crystal & space group & theory & result \\
\hline
ZrIr intermetallic & Cmcm, no. 63 & r²SCAN & modulus of elasticity in shear 69.2 GPa; Young's modulus 186 GPa; Poisson's ratio 0.34; mass per unit volume 12.9 g/cm3; bulk modulus −V(∂P/∂V) 200 GPa; Ranganathan–Ostoja-Starzewski anisotropy index 0.54 \\
Hf3Ti4Bi2 & C2/m & r²SCAN & net magnetization 0.0 μ_B/atom \\